DFT results

We ran DFT (LDA) on Co substituting for Nb in A15 Nb3Sn [Pm-3n] (1 in 24) (remark: doubtful: it includes the strain energy of another functional's geometry) and found that its substitutional energy is 0.2 eV. We ran DFT-r2SCAN on monoclinic Cd3Zn3S2Te2Se2 [No. 6] and found that its formation energy is -0.7 eV/atom. We ran SCAN+rVV10 on a (001) slab of monoclinic titanium nickel arsenide (Ti2NiAs) [No. 11] (film thickness 13.1 Å) and found that its N(E) within ~0.2 eV of E_F is 0.985 states/eV per atom. When a (110) slab of tetragonal intermetallic Y2PdGa [No. 123] (film thickness 4.9 Å) is calculated with DFT-HSE06, the work function φ is 3.4 eV. When a tantalum atom occupying a rhodium lattice site in CsCl-type RhIn (1 of 16 replaced) is calculated with SG4, the N(E) within ~0.4 eV of E_F is 0.535 states/eV per atom. When a thin (11-20)-oriented layer of ZnAlPS (ca. 13 Å thick, in the ordered crystal's own setting, outermost P sites occupied by N) is calculated with DFT-PBEsol, the ionisation energy is 5.4 eV. When orthorhombic B6AlInSb6As2 [No. 42] is calculated with MACE-MPA-0 (machine-learned potential), the volume is 20 Å³ per atom. We ran DFT-PBEsol on a (001) slab of scheelite-type PrAsO4 (film thickness 5.7 Å) and found that its surface energy γ is 0.7 J m-2. When a neutral molybdenum interstitial in cubic intermetallic MoPd12 [No. 204] (Pd-rich environment, 26 atoms per supercell) is calculated with DFT-r2SCAN, the defect formation enthalpy ΔH_f is 2.4 eV. When tetragonal HfTi2C2N [No. 107] is calculated with HSE03+SOC, the N(E) within ~0.2 eV of E_F is 0.206 states/eV per atom. We ran DFT-HSE06 on a neutral boron interstitial defect in tetragonal calcium lanthanum cobalt phosphide (CaLaCo4P4) [No. 123] (vs. pure elements, 40 atoms/cell) (remark: doubtful: it includes the strain energy of another functional's geometry) and found that its defect formation enthalpy ΔH_f is 0.9 eV. When an antimony atom occupying a germanium lattice site (site 1 of 4) in trigonal Ge4Si5C3 [No. 156] (1 of 12 replaced) is calculated with DFT-PBEsol, the substitutional energy is 0.9 eV.